(100)-(2×1) Si<sub>0.5</sub>Ge<sub>0.5</sub> with one Cl on each dimer atom, etch step Cl(g) → Cl (on its neighbour Si), with none of the surface's bonds parted (the first reaction of Cl• near the Ge-Si back bond of (*Si)2(*SiCl)GeCl), near the site: one Si atom starts bonded to Si at 2.35, Ge at 2.38, Ge at 2.40, Ge at 2.40 Å, 1.22 nm² cell by r2SCAN+rVV10 (remark: one random arrangement of the alloy; without the halogen atom's spin-orbit coupling) => ZPE correction to the adsorption energy before reaction 0.01 eV
amorphous InGaZnO<sub>4</sub> generated with a cooling rate of 270 K/ps, O atom (neighbours Ga at 1.86 Å (which has 4 O), Ga at 1.90 Å (4 O), Zn at 2.10 Å (4 O)), no defects, quench #8, broadening = 1 eV, energy calibrated to expt. ZnO peak by r2SCAN with a full core hole (remark: not checked against measurements; a learned potential made the glass) => maximum cross-section σ<sub>max</sub> of the 1st of 2 O K-edge absorption peaks 1.07 Mb, O K-edge XANES peak height (absolute cross section, 2nd of 2 peaks) 1.14 Mb
deprotonation of [Ru(SO<sub>4</sub>)(H<sub>2</sub>O)<sub>5</sub>] to [Ru(SO<sub>4</sub>)(OH)(H<sub>2</sub>O)<sub>4</sub>]⁻ and H⁺ in aqueous solution, ligand, in any protonation state: sulfate by PBE0-D3(BJ)/SMD//B3LYP-D4 with 12 explicit outer waters (remark: the same calculation in ωB97M-V/SMD missed its lab check; the method's mean absolute error on like measurements is 2.2 log units) => pKa value at 25 °C 7.6
gas-phase dissociative electron attachment e⁻ + Co(CO)2(NO)(PMe3) → Co(CO)2(NO)⁻ + PMe3 by PBE0-D3(BJ)//ωB97X-D3(BJ) (remark: not checked against measurements) => 0 K thermochemical limit for the reaction 0.04 eV